Calculated properties

cubic double perovskite strontium aluminum tantalate, Ir dopant on a Ta site (Ir_Ta), 1 out of 4 by hybrid DFT (HSE06) => theoretical largest Eg near the Fermi energy 2.728 eV, theoretical ε(lowest unoccupied) − ε(highest occupied) 1.407 eV, total spin moment ms of the cell 2 μB, largest single-site spin moment (m_max) 1.199 μB
GeO₄Si (I4₁md), neutral vacant O site (Va_O) (next to 2 Ge and 1 Si), periodic cell with 48 atoms by N12-SX => theoretical largest Eg near the Fermi energy 4.564 eV, theoretical ε(lowest unoccupied) − ε(highest occupied) 4.564 eV
Ga2AsSb (P1) by hybrid DFT (HSE06) => theoretical largest Eg near the Fermi energy 0.753 eV, theoretical ε(lowest unoccupied) − ε(highest occupied) 0.753 eV [lab value: GaAs0.5Sb0.5 (alloy, F-43m): band gap 0.81 eV]
Cl₄Hg₂K₂O₃S (P2₁/m), In dopant on a Hg site (In_Hg) (next to 2 Cl), 1 out of 4 by DFT (r2SCAN) => theoretical largest Eg near the Fermi energy 1.611 eV, theoretical ε(lowest unoccupied) − ε(highest occupied) 0.000 eV